Simulation summary

pristine W(110) against a methylated amorphous SiO2 model of SiOCH bearing 2.8 Si-CH3 and 1.4 OH groups per nm², initial uptake of bis(ethylcyclopentadienyl)ruthenium after the inhibitor bis(dimethylamino)dimethylsilane (100 Pa; a full layer wherever it stays), precursor at 10 Pa; transition-state theory on optB88-vdW//r2SCAN+rVV10 (no better than guessing on published processes) (remark: r2SCAN+rVV10 missed its lab check on sticking probabilities; first steps on ideal surfaces, not a film's selectivity; one patch of a glass that a learned potential made; the slab may have a lower form; this approach missed its lab check on selectivity; uptake on SiOCH may be too high; uptake on W(110) may be too high); base-10 logarithm of the uptake rate on W(110) relative to SiOCH at 150 °C: 12.4; base-10 logarithm of the uptake rate on W(110) relative to SiOCH at 250 °C: 8.9; base-10 logarithm of the uptake rate on W(110) relative to SiOCH at 350 °C: 6.6